First-principles data

[PBEsol on HSE06 geometries] HfZrO4 in Pc, monoclinic, Al_Hf-Sc_Hf complex, polar orthorhombic phase, Hf and Zr in alternate (001) planes, charge -1, spin 1/2, about C1 symmetry, nucleus: Zr with 7 O at 2.02 to 2.33 Å, 2.33 Å from the atom with the most spin (remark: this charge is never the stable one; the isotropic part is numerically unsure by about 3 MHz; the isotropic part lacks core polarization): isotropic ⁹¹Zr hyperfine coupling a = 3.33 MHz